Calculated properties

With r2SCAN on r2SCAN+rVV10 geometries, we obtain for a surface Mo atom (bonded to O and 10 Mo, and to O of the adsorbate; 1.2 Å below the adsorbate-free surface's top heavy atom; one of 2 alike) beside reacted hexafluoroacetylacetone (enol) (split into C5HF6O2 (on Mo) and H (on O)) on O-covered Mo(110) (0.50 ML, threefold sites, 2×1) (coverage 0.89 per nm²) (remark: other products may be lower) a Bader charge of Mo (ground state) of 0.51 e, a Bader charge of Mo (with the core hole, counting its charge) of 0.07 e and a range of the initial-state Mo 3d5/2 shifts over the like atoms (highest less lowest) of 0.09 eV.